gas-phase addition step W((CH₃)₃CN)2(N(CH₃)₂)2 + H₂O → W((CH₃)₃CNH)((CH₃)₃CN)(N(CH₃)₂)2(OH); PW6B95-D3(BJ)//ωB97X-D3(BJ) (remark: not checked against measurements); reaction enthalpy at 298 K: -44.8 kJ/mol
low-cristobalite SiO₂(101) (single-silanol coverage: 4.9 nm⁻²), band of the C-H stretch of CH bonded to two C and Hf (10 modes per cell) at the reacting site after the step O-H* + HfCp2Cl2 → O-Hf(C5H5)2Cl* + HCl, 1.6 nm² supercell; DFT (PBEsol) (remark: not checked against measurements; the product may have lower forms; rough, from few k-points); infrared intensity (per cell, summed over both in-plane directions): 72 km/mol